Sc3GaN (P63/mmc); HSE12s; calculated energy band gap 0.0 eV
Na2PbSnCl6 (R3, #146); LDA; calculated energy band gap 3.2 eV
ScCu2GaO4 (P-3m1, #164); PBEsol; K_0 154 GPa
BaPtSnGe2 (Fmm2, #42); WC (remark: doubtful: the average over energy may be far from the value at the Fermi level itself, and can even change the other way); DOS near E_F (about ±0.4 eV) 0.354 states/eV per atom